DFT results

[DFT-r2SCAN] MnUBa₂S₆ (space group Fm3̄m), +1.5% uniaxial strain along [110], other dimensions held: magnetization M = 0.50 μB per atom
[DFT-HSE06] Mg₄Rb₂Cs₂Sb₃As (space group I4mm): mean atomic volume = 34.4 Å³ per atom